DFT results

With DFT-r2SCAN, we obtain for CaAu5Al2 [#71] a nearest neighbours (Au–Al) of 2.47 Å and a nearest neighbours (Ca–Au) of 3.24 Å.